First-principles data

[DFT (PBEsol)] Li₂FeNi₃O₈ (#166), uniaxially strained by +3% along [0001] (remark: doubtful): energy relative to the unstrained structure = 5.393 meV atom⁻¹, axial stress under uniaxial loading (tensile positive) = 6.629 GPa